DFT results

With DFT-r2SCAN, we obtain for C on O's site next to a vacancy of O in monoclinic HfO2 [P21/c] (charge +4, at a 4-fold site of O and a 3-fold site of O, C1 symmetry) a ⟨d(C–O)⟩ over 2 O neighbors of the defect C of 1.502 Å and a total spin moment m_spin of 0 Bohr magnetons.